Computed values

When a polar o-phase (Pca21) HfO2 (100) film with 6 layers of metal ions and vacuum on both sides (c as the polar axis, adsorbate-free 1×2 supercell of area 51 Å² containing 2 La_Hf and 1 V_O, dopants in the first cation layer from the surface) is calculated with one-shot HSE06 on r2SCAN+rVV10 orbitals and geometries (remark: not checked against measurements; the doped film is only metastable), the solution energy (hexagonal La2O3 consumed, monoclinic HfO2 formed) is -0.519 eV per La. When a polar o-phase (Pca21) Hf0.5Zr0.5O2 (100) film with 6 layers of metal ions and vacuum on both sides (polar axis c, Hf and Zr in alternate planes, 1×2 cell, bare, doped with 2 La for Hf and 1 O vacancy per 51 Å² cell, dopants in the middle layers) is calculated with PBEsol on r2SCAN+rVV10 geometries (remark: not checked against measurements; the doped film is only metastable), the solution energy (hexagonal La2O3 consumed, monoclinic HfO2 formed) is 0.779 eV per La. We ran LDA on r2SCAN+rVV10 geometries on a T-phase (P42/nmc) ZrO2 (101) film with 6 layers of metal ions and vacuum on both sides (indexed on a 3.6 × 3.6 × 5.2 Å cell, bare, doped with 1 La for Zr and 1 interstitial H per 45 Å² cell, dopants in the second cation layer) (remark: not checked against measurements) and found that its doping reaction energy (reactants: H2O and hexagonal La2O3, by-product: monoclinic ZrO2) is -0.392 eV per La and its change in vacuum-level offset upon doping (face nearer the dopants minus far face) is 0.01 eV.